Computed values

Q: What does optB86b-vdW give for a parallel-aligned MgI₂ homobilayer with AbC/AbC registry (stacking notation starts at the bottom, capitals mark anions) (remark: not checked against measurements)?
A: The rigid-layer shear (C) mode frequency is 13.1 cm-1 and the rigid-layer LBM frequency is 25.9 cm-1.

Q: What does rev-vdW-DF2 give for a bilayer of H-WSTe (S-W-Te from the bottom) on H-WSTe (Te-W-S from the bottom) in AbA BaB stacking (stacking notation starts at the bottom, capitals mark anions) (remark: not checked against measurements)?
A: The rigid-layer shear (C) mode frequency is 13.3 cm-1 and the rigid-layer LBM frequency is 27.8 cm-1.